hexagonal PrPtSb (P6<sub>3</sub>mc, no. 186); DFT-HSE06 (remark: 4f levels left out); theoretical band gap: 0.00 eV